First-principles data

- LiCaN (Pnma): HSE calculated least direct gap 2.42 eV, density 2.40 g/cm³, energy above competing phases -37 meV/atom
- CsIrS2 (P-3m1): GGA-PBE calculated least direct gap 1.43 eV
- trigonal NaVMoO₆ (P3, #143): HSE calculated least direct gap 4.38 eV
- orthorhombic PbZrS₃ (Pnma, #62): r²SCAN calculated least direct gap 1.59 eV
- langbeinite-type Cs₂Mg₂W₃O₁₂: HSE calculated least direct gap 6.41 eV
- cubic Na₃AuO (Pm-3m, #221): HSE calculated least direct gap 1.80 eV, density 4.88 g/cm³, energy above competing phases 51 meV/atom
- α-cesium tin triiodide: HSE calculated least direct gap 0.49 eV
- orthorhombic PTeBr₉ (Ima2, #46): HSE calculated least direct gap 2.20 eV
- PbSn2O6 (Cm): HSE calculated least direct gap 2.22 eV
- orthorhombic Ca₃TlAs₃ (Pnma, #62): r²SCAN calculated least direct gap 0.42 eV
- cubic RaSbO₃ (Fm-3m, #225): HSE calculated least direct gap 2.70 eV
- rhombohedral Na₂TiMoO₆ (R3, #146): r²SCAN calculated least direct gap 2.52 eV
- rhombohedral KCoC₄O₄ (R3, #146): HSE calculated least direct gap 5.28 eV
- triclinic NaNbSi₂O₇·3H₂O (P1, #1): HSE calculated least direct gap 5.23 eV
- tetragonal KNa₂BAs₂ (I4/mmm, #139): HSE calculated least direct gap 2.26 eV
- Ag4PbSI4 (P3m1): HSE calculated least direct gap 1.82 eV